Ti₄Ga₂AlGe₅ (titanium gallium aluminum germanide) [I4̄m2], interstitial Cl atom (Clᵢ) by r²SCAN -> relaxation volume of one Cl interstitial 31.4 Å3, Cl-induced change in net cell magnetic moment (one atom added) 0.00 μB
Ni₇PtSi₈ (nickel platinum silicide) [P1̄], interstitial Cl atom (Clᵢ) by r²SCAN -> relaxation volume of one Cl interstitial 24.2 Å3, Cl-induced change in net cell magnetic moment (one atom added) 0.00 μB
monoclinic Ni₄B₃, interstitial Cl atom (Clᵢ) by r²SCAN -> relaxation volume of one Cl interstitial 22.1 Å3, Cl-induced change in net cell magnetic moment (one atom added) 0.00 μB
SrPr4Sn15 [P4/mmm], interstitial Cl by r²SCAN (remark: with one Sn atom pushed out of its site) -> relaxation volume of one Cl interstitial 58.9 Å3
Pt₂Te (platinum telluride) [P6₃/mmc], interstitial Cl atom (Clᵢ) by r²SCAN -> relaxation volume of one Cl interstitial 29.6 Å3, Cl-induced change in net cell magnetic moment (one atom added) 0.00 μB
ZnTi₄N₃ (zinc titanium nitride) [P6₃/mmc], interstitial Cl atom (Clᵢ) by r²SCAN -> relaxation volume of one Cl interstitial 10.1 Å3, Cl-induced change in net cell magnetic moment (one atom added) 0.00 μB
BaGdO₂ (barium gadolinium oxide) [R3̄m], interstitial Cl atom (Clᵢ) by r²SCAN (remark: with one O atom pushed out of its site) -> relaxation volume of one Cl interstitial 32.7 Å3
NiSi₆₄ (nickel silicide) [R3̄m], interstitial Cl atom (Clᵢ) by r²SCAN -> relaxation volume of one Cl interstitial 20.4 Å3, Cl-induced change in net cell magnetic moment (one atom added) 0.00 μB
In7AlP8 [F-43m], interstitial Cl by r2SCAN+rVV10 -> relaxation volume of one Cl interstitial 30.4 Å3, Cl-induced change in net cell magnetic moment (one atom added) 0.00 μB
HfTaN (hafnium tantalum nitride) [P4/nmm], interstitial Cl atom (Clᵢ) by r²SCAN -> relaxation volume of one Cl interstitial 14.8 Å3, Cl-induced change in net cell magnetic moment (one atom added) 0.00 μB
HgSn₃SbP [P2₁/m], interstitial Cl atom (Clᵢ) by r2SCAN+rVV10 (remark: with one Hg atom pushed out of its site) -> relaxation volume of one Cl interstitial 32.9 Å3
Hf₃Zn₃N (hafnium zinc nitride) [Fd3̄m], interstitial Cl atom (Clᵢ) by r²SCAN -> relaxation volume of one Cl interstitial 12.9 Å3, Cl-induced change in net cell magnetic moment (one atom added) 0.00 μB
ordered Mg₀.₅Cd₀.₅O [R3̄m], interstitial Cl atom (Clᵢ) by r²SCAN (remark: with one O atom pushed out of its site) -> relaxation volume of one Cl interstitial 32.5 Å3
Ti8ON3 [C2/m], interstitial Cl by r²SCAN -> relaxation volume of one Cl interstitial 12.2 Å3, Cl-induced change in net cell magnetic moment (one atom added) 0.00 μB
BaNiO₂ (barium nickel oxide) [Cmcm], interstitial Cl atom (Clᵢ) by r²SCAN -> relaxation volume of one Cl interstitial 28.9 Å3, Cl-induced change in net cell magnetic moment (one atom added) 1 μB
Co₇Ge (cobalt germanide) [Pmm2], interstitial Cl atom (Clᵢ) by r²SCAN -> relaxation volume of one Cl interstitial 24.6 Å3, Cl-induced change in net cell magnetic moment (one atom added) 0.45 μB
wolframite-type ScNbO₄, interstitial Cl atom (Clᵢ) by r²SCAN -> relaxation volume of one Cl interstitial 9.8 Å3, Cl-induced change in net cell magnetic moment (one atom added) 1 μB
Co-Al compound CoAl₃ [C2/m], interstitial Cl atom (Clᵢ) by r²SCAN -> relaxation volume of one Cl interstitial 9.7 Å3, Cl-induced change in net cell magnetic moment (one atom added) 0.00 μB
HfZr₅N₅ (hafnium zirconium nitride) [C2/m], interstitial Cl atom (Clᵢ) by r²SCAN (remark: with one N atom pushed out of its site) -> relaxation volume of one Cl interstitial 12.9 Å3
YTa₂N₄ (yttrium tantalum nitride) [Cmcm], interstitial Cl atom (Clᵢ) by r²SCAN (remark: with one N atom pushed out of its site) -> relaxation volume of one Cl interstitial 23.7 Å3
Sc₅TaN₆ (scandium tantalum nitride) [C2/m], interstitial Cl atom (Clᵢ) by r²SCAN (remark: with one N atom pushed out of its site) -> relaxation volume of one Cl interstitial 23.2 Å3
Co-Ga-Sn compound CoGaSn [F4̄3m], interstitial Cl atom (Clᵢ) by r²SCAN -> relaxation volume of one Cl interstitial 35.4 Å3, Cl-induced change in net cell magnetic moment (one atom added) 0.38 μB
Ag₂BeSnTe₄ (silver beryllium tin telluride) [I4̄2m], interstitial Cl atom (Clᵢ) by r2SCAN+rVV10 -> relaxation volume of one Cl interstitial 26.6 Å3, Cl-induced change in net cell magnetic moment (one atom added) 0.00 μB
Fe-Co-Sn compound Fe₂CoSn [F4̄3m], interstitial Cl atom (Clᵢ) by r²SCAN -> relaxation volume of one Cl interstitial 31.0 Å3, Cl-induced change in net cell magnetic moment (one atom added) 3.55 μB
Sc₄Bi₃Te (scandium bismuth telluride) [Cmmm], interstitial Cl atom (Clᵢ) by r2SCAN+rVV10 -> relaxation volume of one Cl interstitial 30.3 Å3, Cl-induced change in net cell magnetic moment (one atom added) 0.00 μB
AgSn₂Sb₃ (silver tin antimonide) [Cc], interstitial Cl atom (Clᵢ) by r2SCAN+rVV10 -> relaxation volume of one Cl interstitial 11.0 Å3, Cl-induced change in net cell magnetic moment (one atom added) 0.00 μB
Hf3BN2 [Immm], interstitial Cl by r²SCAN (remark: with one N atom pushed out of its site) -> relaxation volume of one Cl interstitial 18.4 Å3
Pr₃Th₅As₈ (praseodymium thorium arsenide) [R3̄m], interstitial Cl atom (Clᵢ) by r2SCAN+rVV10 (remark: 4f moments left out) -> relaxation volume of one Cl interstitial 23.5 Å3, Cl-induced change in net cell magnetic moment (one atom added) 0.00 μB
Co-Al compound Co₆Al₁₉ [C2/m], interstitial Cl atom (Clᵢ) by r²SCAN (remark: with one Al atom pushed out of its site) -> relaxation volume of one Cl interstitial 11.4 Å3
Zr₈C₄O₃ [C2/m], interstitial Cl atom (Clᵢ) by r²SCAN (remark: with one O atom pushed out of its site) -> relaxation volume of one Cl interstitial 12.5 Å3
Mn₃CoSi₄ (manganese cobalt silicide) [R3], interstitial Cl atom (Clᵢ) by r²SCAN (remark: with one Si atom pushed out of its site) -> relaxation volume of one Cl interstitial 25.0 Å3
Hf₃GaC (hafnium gallium carbide) [Cmcm], interstitial Cl atom (Clᵢ) by r²SCAN (remark: with one C atom pushed out of its site) -> relaxation volume of one Cl interstitial 14.7 Å3